Calculated properties

Q: What does r2SCAN give for ordered Sc0.4In0.4Al0.2N in R3m, No. 160 (on the lattice of Sc2Ga2AlN5) (remark: without LO-TO splitting)?
A: The highest zone-center phonon is 779 cm⁻¹.

Q: What does PBEsol give for Sr2SeH2 in I4/mmm?
A: The lowest optical phonon at the zone centre (negative if imaginary) is 99.45 cm⁻¹, the mean electronic relative permittivity is 5.237, the long-wavelength refractive index (mean over directions) is 2.288 and the birefringence (extraordinary less ordinary index) is 0.019.